Calculated properties

| Crystal | Symmetry | System | Functional | Remark | Result |
|---|---|---|---|---|---|
| Ba8RhPtAg2 | P2/m | - | HSE03 | - | DOS within ~0.4 eV of EF 0.563 states/eV per atom |
| Hf5MoSi4 | P4/m | neutral native Hf interstitial, 30-atom supercell | DFT-HSE06 | - | DOS within ~0.4 eV of EF 0.386 states/eV per atom |
| ZrTiN | Pmmn | - | DFT-HSE06 | - | DOS within ~0.4 eV of EF 0.508 states/eV per atom |
| YCu4Ga6 | P-6m2 | - | DFT-PBEsol | - | DOS within ~0.4 eV of EF 0.311 states/eV per atom |
| ScMn3Ni8 | P3m1 | Cu dopant on a Ni site (site 1 of 4), 1/24 substitution | optPBE-vdW | - | DOS within ~0.4 eV of EF 0.928 states/eV per atom; degree of spin polarisation around EF -34.34 %; net spin magnetic moment per cell 42.33 μ_B; largest single-site spin moment (m_max) 3.655 μ_B |
| LiSr4Fe3O12 | Im-3m | - | DFT-PBEsol | - | DOS within ~0.4 eV of EF 0.387 states/eV per atom; largest single-site spin moment (m_max) 2.292 μ_B |
| Au9AgIn2 | P4/mmm | neutral Ag-on-Au antisite defect (site 3 of 4), 24-atom supercell | DFT-PBEsol | - | DOS within ~0.4 eV of EF 0.311 states/eV per atom |
| PdAl2 | Fm-3m | Sc dopant on an Al site, 1/16 substitution | r²SCAN-L | - | DOS within ~0.4 eV of EF 0.423 states/eV per atom |
| Ra2VNbO6 | Fm-3m | neutral O vacancy, 30-atom cell | DFT-PBEsol | not the ground state | DOS within ~0.4 eV of EF 0.313 states/eV per atom; degree of spin polarisation around EF 59.63 %; net spin magnetic moment per cell 7.756 μ_B; largest single-site spin moment (m_max) 1.752 μ_B |
| Pd2ZnSi2 | C2/m | - | DFT-r2SCAN | - | DOS within ~0.4 eV of EF 0.286 states/eV per atom; isotropic shear modulus μ (Hill approximation) 51.66 GPa; Hill Young's modulus EH 137.1 GPa; VRH Poisson's ratio 0.327; vL (polycrystal) 5.380 km/s; S-wave velocity of the polycrystalline material 2.727 km/s |
| Cd3SnS4 | P4/mmm | neutral Cd vacancy defect (site 2 of 2), 32-atom supercell | DFT-r2SCAN | - | DOS within ~0.4 eV of EF 0.162 states/eV per atom |
| CaCu2P2 | P4/nmm | - | vdW-DF | - | DOS within ~0.4 eV of EF 0.307 states/eV per atom |
| TaSi7C8 | R3m | N dopant on a C site (site 7 of 8), 12.5% N substitution | DFT-PBEsol | - | DOS within ~0.4 eV of EF 0.119 states/eV per atom |
| TaW2MoAs6 | Cm | neutral W vacancy defect (8-fold site), 30-atom supercell | DFT-PBEsol | - | DOS within ~0.4 eV of EF 0.442 states/eV per atom |
| Cr4SnSe8 | F-43m | neutral Sn-on-Se antisite defect (3-fold site), 26-atom supercell | DFT (LDA) | - | DOS within ~0.4 eV of EF 0.464 states/eV per atom; degree of spin polarisation around EF 12.70 %; net spin magnetic moment per cell 21.62 μ_B; largest single-site spin moment (m_max) 2.850 μ_B |
| Hf2TaS5Te | P3m1 | neutral S vacancy defect (site 4 of 5), 36-atom supercell | vdW-DF3-opt1 | - | DOS within ~0.4 eV of EF 0.469 states/eV per atom |
| Mg2HfZrRh4 | P4/mmm | - | DFT-HSE06 | - | DOS within ~0.4 eV of EF 0.189 states/eV per atom |
| Zr7TaAu2C4As2 | P3m1 | middle pair | OFR2 | - | DOS within ~0.4 eV of EF 0.503 states/eV per atom |
| TaPt2Ni | Pmmn | Ti dopant on a Ta site, 1/8 substitution | DFT-HSE06 | - | DOS within ~0.4 eV of EF 0.372 states/eV per atom |
| MgLa2CoC | P4/mmm | neutral native C interstitial, 30-atom supercell | DFT-r2SCAN | - | DOS within ~0.4 eV of EF 0.607 states/eV per atom |
| Hf3Ta4C7 | P1 | neutral C vacancy (site 5 of 7), 42-atom cell | r²SCAN+D3(BJ)-ATM | - | DOS within ~0.4 eV of EF 0.253 states/eV per atom |
| La2Zn4Al3Si | P-4m2 | neutral Al vacancy defect (5-fold site), 40-atom supercell | DFT-r2SCAN | - | DOS within ~0.4 eV of EF 0.307 states/eV per atom |
| TaMoS2Te2 | P3m1 | Se dopant on a S site (site 2 of 4), 1/12 substitution | DFT-PBEsol | - | DOS within ~0.4 eV of EF 0.548 states/eV per atom; net spin magnetic moment per cell 0.000 μ_B; largest single-site spin moment (m_max) 0.000 μ_B |
| Ti6Cu4InPb5 | Amm2 | - | DFT-r2SCAN | - | DOS within ~0.4 eV of EF 0.736 states/eV per atom |